First-principles data

RPA, on RPBE's structures run on W2Nb3Si3C [C2/m], (010) face finished: CO adsorption energy E_ads calculated within the random-phase approximation (RPA) = -1.42 eV
RPA, on RPBE's structures run on Nb2CCl2 [P-3m1], (0001) face finished: CO adsorption energy E_ads calculated within the random-phase approximation (RPA) = -0.04 eV
RPA, on RPBE's structures run on Rh4Mg4ScLu [Cmmm], (010) face, sites: 2 finished: CO adsorption energy E_ads calculated within the random-phase approximation (RPA) = -0.04 eV
RPA, on RPBE's structures run on In2Ba3O6 [I4/mmm], (001) face, sites: 1 finished: CO adsorption energy E_ads calculated within the random-phase approximation (RPA) = -0.16 eV
RPA, on RPBE's structures run on Au2Ti2C [P-3m1], (0001) face, sites: 2 finished: CO adsorption energy E_ads calculated within the random-phase approximation (RPA) = -0.25 eV
RPA, on RPBE's structures run on CoSn-type PbRh, (0001) face, sites: 2 finished: CO adsorption energy E_ads calculated within the random-phase approximation (RPA) = -1.84 eV
RPA, on RPBE's structures run on MoNb4Ge3 [I4/mcm], (110) face finished: CO adsorption energy E_ads calculated within the random-phase approximation (RPA) = -2.56 eV
the study of adsorption in the RPA (on RPBE's orbitals and r2SCAN+rVV10's structures) run on CdZn2Te3 [Cc], (010) surface, sites: 1 finished: CO adsorption energy E_ads calculated within the random-phase approximation (RPA) = -0.11 eV
RPA, on RPBE's structures run on Zn3Ni [Pm-3m], (111) face, sites: 2 (remark: relaxed again to a volume 8% larger than its try's) finished: CO adsorption energy E_ads calculated within the random-phase approximation (RPA) = -1.02 eV
RPA, on RPBE's structures run on Ru3W [P-6m2], (0001) face finished: CO adsorption energy E_ads calculated within the random-phase approximation (RPA) = -1.46 eV
RPA, on RPBE's structures run on Pd2V4C3 [R-3m], (0001) face finished: CO adsorption energy E_ads calculated within the random-phase approximation (RPA) = -0.63 eV
RPA, on RPBE's structures run on Ti2P3 [P63/mmc], (0001) face, sites: 1 finished: CO adsorption energy E_ads calculated within the random-phase approximation (RPA) = 0.10 eV
RPA, on RPBE's structures run on Al3IrRe [P3m1], (10-10) face finished: CO adsorption energy E_ads calculated within the random-phase approximation (RPA) = -1.79 eV
RPA, on RPBE's structures run on TiP2 [I4/mcm], (110) surface, sites: 1 finished: CO adsorption energy E_ads calculated within the random-phase approximation (RPA) = -0.37 eV
RPA, on RPBE's structures run on Nb4C3 [C2/c], (001) face, sites: 2 finished: CO adsorption energy E_ads calculated within the random-phase approximation (RPA) = -1.97 eV
RPA, on RPBE's structures run on Al6MoTi [Cmmm], (110) face, sites: 2 finished: CO adsorption energy E_ads calculated within the random-phase approximation (RPA) = -1.68 eV
RPA, on RPBE's structures run on InNbTaC [P63/mmc], (0001) face, sites: 2 finished: CO adsorption energy E_ads calculated within the random-phase approximation (RPA) = -0.04 eV
RPA, on RPBE's structures run on AgPtOs [R-3m], (0001) face, sites: 2 finished: CO adsorption energy E_ads calculated within the random-phase approximation (RPA) = -0.06 eV
RPA, on RPBE's structures run on Al2Ni3Si3 [R-3m], (0001) face, sites: 2 finished: CO adsorption energy E_ads calculated within the random-phase approximation (RPA) = -0.69 eV
RPA, on RPBE's structures run on TaZrC2 [R-3m], (10-14) face, sites: 2 finished: CO adsorption energy E_ads calculated within the random-phase approximation (RPA) = -0.50 eV
RPA, on RPBE's structures run on PbPd6Pa [P4/mmm], (001) face finished: CO adsorption energy E_ads calculated within the random-phase approximation (RPA) = -1.24 eV
RPA, on RPBE's structures run on Au5Ni3Ca8 [Cmm2], (001) face, sites: 2 finished: CO adsorption energy E_ads calculated within the random-phase approximation (RPA) = -1.40 eV
RPA, on RPBE's structures run on Ir2Pt [P-3m1], (0001) surface, sites: 2 finished: CO adsorption energy E_ads calculated within the random-phase approximation (RPA) = -1.12 eV
RPA, on RPBE's structures run on Ni2ThSi2 [I4/mmm], (112) face, sites: 2 finished: CO adsorption energy E_ads calculated within the random-phase approximation (RPA) = -1.21 eV
RPA, on RPBE's structures run on CaF2-type NiSi2, (110) face, sites: 2 finished: CO adsorption energy E_ads calculated within the random-phase approximation (RPA) = -0.91 eV
RPA, on RPBE's structures run on TiTaAl2 [P4/mmm], (100) surface, sites: 2 finished: CO adsorption energy E_ads calculated within the random-phase approximation (RPA) = -1.55 eV
RPA, on RPBE's structures run on Zr7C3S6 [P-31m], (0001) face, sites: 2 finished: CO adsorption energy E_ads calculated within the random-phase approximation (RPA) = -1.03 eV
RPA, on RPBE's structures run on MoPdCu2Te4 [P-42m], (110) face, sites: 2 (remark: relaxed again to a volume 8% larger than its try's) finished: CO adsorption energy E_ads calculated within the random-phase approximation (RPA) = -1.13 eV
RPA, on RPBE's structures run on ZrAs2 [P4/nmm], (001) face, sites: 2 finished: CO adsorption energy E_ads calculated within the random-phase approximation (RPA) = -0.41 eV
RPA, on RPBE's structures run on GaRu3 [P63/mmc], (0001) face finished: CO adsorption energy E_ads calculated within the random-phase approximation (RPA) = -1.58 eV
RPA, on RPBE's structures run on AlGa2Ni3 [Cmmm], (010) face, sites: 2 finished: CO adsorption energy E_ads calculated within the random-phase approximation (RPA) = -0.72 eV
RPA, on RPBE's structures run on Sn3Ir2 [P63/mmc], (0001) face, sites: 2 finished: CO adsorption energy E_ads calculated within the random-phase approximation (RPA) = -1.07 eV